Computed values

crystal; symmetry; case; method; remark; result
KTP-type potassium germanyl phosphate; -; Sb_Ge center, site 4a at 0.13 0.5 0.56; DD-RSH-CAM; -; "transition level above valence band (+1/-1) 5.85 eV; transition level below conduction band (+1/-1) 2.40 eV"
CaIrSn3; I4mm; -; r2SCAN; -; "quadrupole coupling size (Ir) 3.52 MHz; highest NQR line (Ir) 1.76 MHz"
copper gallium ditelluride (CuGaTe2); No. 156; -; HSE06 + SOC; -; "undoped Seebeck coefficient (a, 300 K) -39 μV/K; undoped Seebeck coefficient (a, 600 K) -29 μV/K; undoped Seebeck coefficient (a, 900 K) -48 μV/K; undoped Seebeck coefficient (c, 300 K) 6 μV/K; undoped Seebeck coefficient (c, 600 K) -35 μV/K; undoped Seebeck coefficient (c, 900 K) -75 μV/K"
BaPtBi2; No. 65; -; r2SCAN+rVV10; -; "field gradient Vzz (Pt) 33.5 ×10²¹ V/m²; field gradient's asymmetry (Pt) 0.32"
orthorhombic tin monosulfide (100) contacted by tetragonal Zr2Ni(110); -; -; r2SCAN+rVV10 with HSE06 band edges; this method failed a lab check: a barrier's change between two metals on one substrate; hole barrier 0.32 eV
CaFeCl6; C2/c; -; r2SCAN+U+rVV10; -; "nearest neighbours (Fe–Cl) 2.30 Å; nearest neighbours (Ca–Cl) 2.71 Å"
CaFe2O4-type BaLa2O4; -; Ba_La center, site 4c at 0.08 0.25 0.39, in the growth that favours it most; r2SCAN with HSE06 band edges; -; formation energy with Fermi level in mid gap -0.36 eV
GdRhPt; Imma; -; r2SCAN; -; "field gradient Vzz (Gd) -0.18 ×10²¹ V/m²; field gradient's asymmetry (Gd) 0.98; quadrupole coupling size (Gd) 5.62 MHz; highest NQR line (Gd) 3.22 MHz"
GdReH9; P63/mmc; -; r2SCAN shifted to the HSE06 gap; -; refractive index at 589 nm 1.84
AgRu2(P2O7)2; No. 2; at 300 K; r2SCAN; -; "lattice thermal conductivity 1.8 W/(m K); isotopically pure lattice thermal conductivity 1.8 W/(m K); lattice thermal diffusivity 0.83 mm²/s; heat capacity weighted anharmonic linewidth percent of frequency 5.0"
wolframite-type ScTaO4; P2/c; Mg on Sc's site, in the growth that favours it most; r2SCAN with HSE06 band edges; further charges may be stable; formation energy with Fermi level in mid gap -0.19 eV
Y2ScPt4Ga3; No. 115; -; r2SCAN; -; universal anisotropy index 1.9
Ba6AuN3; No. 11; -; r2SCAN+rVV10; -; "field gradient Vzz (Au) 15.8 ×10²¹ V/m²; field gradient's asymmetry (Au) 0.21; quadrupole coupling size (Au) 209 MHz; highest NQR line (Au) 105 MHz"
La4Pt2Au3; No. 164; -; r2SCAN; -; "field gradient Vzz (Pt) -12.1 ×10²¹ V/m²; field gradient's asymmetry (Pt) 0.00"
potassium hexafluoroiridate(IV) (K2IrF6); No. 164; -; r2SCAN; -; "field gradient Vzz (Ir) 44.0 ×10²¹ V/m²; field gradient's asymmetry (Ir) 0.00"
alpha-manganese monotelluride; No. 194; -; r2SCAN + SOC; -; "orbital moments (spins along c, Mn) 0.030 μB; orbital moments (spins along a, Mn) 0.031 μB"
V6FeNi; Pm-3; -; r2SCAN; With all its spins parallel, the crystal lies 8.9 meV per spin above this order in r2SCAN, which is far more than in the model. So its spins don't follow the model, and none of these values can be relied on; mean spins by Hirshfeld partitioning (Fe) 1.43 μB
AgPd(SO4)2; No. 12; at 300 K; r2SCAN; -; frequency below which heat is carried in 100 nm grains (50%) 75 cm-1
Sc5Mg4Pt4; No. 87; -; r2SCAN; -; "field gradient Vzz (Pt) 22.1 ×10²¹ V/m²; field gradient's asymmetry (Pt) 0.98"
LiIr(SO4)2; No. 12; -; r2SCAN; -; "field gradient's asymmetry (Li) 0.05; field gradient Vzz (Ir) 5.29 ×10²¹ V/m²; field gradient's asymmetry (Ir) 0.82"
CoVTe2; No. 64; -; HSE06; -; theoretical band gap 0.3 eV
Ti3C2Cl2/bismuth oxyiodide monolayer; -; -; r2SCAN+rVV10 with HSE06 band edges; this method failed a lab check: a barrier's change between two contacts, against spectra; electron barrier -0.194 eV
Ca4GeN4; No. 14; Al_Ge center, in the growth that favours it most; r2SCAN with HSE06 band edges; -; formation energy with Fermi level at valence band top (charge 0) 1.15 eV
Mg7IrPt2; No. 156; -; r2SCAN; -; "field gradient Vzz (Ir) 1.59 ×10²¹ V/m²; field gradient's asymmetry (Ir) 0.00; quadrupole coupling size (Ir) 31.5 MHz; highest NQR line (Ir) 15.7 MHz"
palladium(IV) fluoride (PdF4); No. 43; -; r2SCAN; -; "rms displacement along one axis at 298 K (Pd) 0.087 Å; rms displacement along one axis at 298 K (F) 0.122 Å"
tetragonal silver orthosilicate (111)/sillenite-type Bi12GeO20(110) junction; -; -; r2SCAN+rVV10 with HSE06 band edges; -; conduction offset (film less substrate) -0.62 eV
CsMgPuTe3; Cmcm; -; HSE06; -; theoretical least direct gap 1.79 eV
Y8NiAu2; C2/m; 197Au Mössbauer spectrum; r2SCAN; -; "quadrupole splitting (Au) -2.43 mm/s; field gradient Vzz (Au) -21.8 ×10²¹ V/m²; field gradient's asymmetry (Au) 0.57"
mercury(II) hydroxide nitrate (Hg(NO3)(OH)); No. 14; Eu_Hg center, in equilibrium with the phases into which the crystal would decompose; r2SCAN+rVV10 with HSE06 band edges; -; "formation energy with Fermi level at valence band top (charge +1) -1.39 eV; formation energy with Fermi level at valence band top (charge 0) 1.73 eV; formation energy with Fermi level at valence band top (charge -1) 5.04 eV"
Ba4SrSn5O15; No. 123; hole transport; HSE06 + SOC; -; "Seebeck coefficient at 900 K (doping 1e+18 per cm³) 837 μV/K; Seebeck coefficient at 900 K (doping 1e+19 per cm³) 639 μV/K; Seebeck coefficient at 900 K (doping 1e+20 per cm³) 441 μV/K; Seebeck coefficient at 900 K (doping 1e+21 per cm³) 249 μV/K"
Ca2Mg3Au2; No. 12; Au-197 Moessbauer spectrometry; r2SCAN; -; "quadrupole splitting (Au) 1.08 mm/s; field gradient Vzz (Au) 9.69 ×10²¹ V/m²; field gradient's asymmetry (Au) 0.55"
Ga2AsSb(001) contacted by cobalt monosilicide; -; -; r2SCAN with HSE06 band edges; "this method failed a lab check: a barrier's change between two contacts on one III–V crystal; this method failed a lab check: a barrier's change between two nitrides or other such compounds on Si or Ge"; "electron barrier 0.09 eV; hole barrier 0.32 eV"